Fe₂PtNi(110) surface (Pmmm, #47), film 6.4 angstroms in thickness by GGA-PBE => work function 4.96 eV
Hf3Sb2S3 (P-62m), (10-10) surface, 18.8 Å film by GGA-PBEsol => surface energy 1.29 J/m2